We ran a mean-field microkinetic model on optB88-vdW//rev-vdW-DF2 (worse than guessing on published processes) on Ir thermal ALD on Ir(111) from the precursor [Ir(acac)(CO)2] with consecutive O2 and NH3 pulses (doses: 10 Pa for 2 s then 100 Pa for 10 s then 100 Pa for 10 s, with 5 s purges, acac: acetylacetonate) (remark: this model missed its lab check; the model has no sink for the precursor's carbon, so any that stays limits growth; unlimited, CVD-like growth from an endless supply of gas, with solid C favoured; the outcome rests on a by-product's vapour pressure, which is very unsure) and found that its net number of Ir atoms deposited per unit area per cycle at 400 °C is 7.5 atoms/nm².